Calculated properties

CCSD(T)//ωB97X-D3(BJ) gives gas-phase negative ion formation via e⁻ + CH3CHF → CH3CH⁻ + F (parent molecule: 1-fluoroethyl radical) (remark: not checked against measurements) a thermochemical threshold energy at 0 K of 4.80 eV.

PBE0-D3(BJ)/SMD//B3LYP-D4 with 12 explicit outer waters predicts that the aqueous equilibrium [Ge(C2H3O2)(OH)4]⁻ + H2O ⇌ [Ge(C2H3O2)(OH)5]²⁻ + H⁺ (ligand, in any protonation state: acetate) (remark: the same calculation in ωB97M-V/SMD missed its lab check; the method's mean absolute error on like measurements is 2.2 log units) has a pKa at 25 °C of 10.4.